First-principles data

[DFT (PBE)] wurtzite silicon carbide: average electron effective mass = 0.36 m0 [expt.: SiC (α, P63mc): electron mass = 0.6 m_e (averaged effective mass)]